Benchmark for AuBe5-type UPt5

Band gap
- calculated, r²SCAN-L: 0.00 eV
- calculated, GGA-PBEsol: 0.00 eV
- calculated, HSE06: 0.00 eV
- calculated, HISS: 0.00 eV
- calculated, WC: 0.00 eV
- calculated, r²SCAN: 0.00 eV
- calculated, rVV10: 0.00 eV
- measured: 0 eV (AuBe5 type, C15b, a metal, no gap)

Lattice constant a
- calculated, GGA-PBEsol: 7.383 Å
- measured: 7.421 Å (AuBe5 type)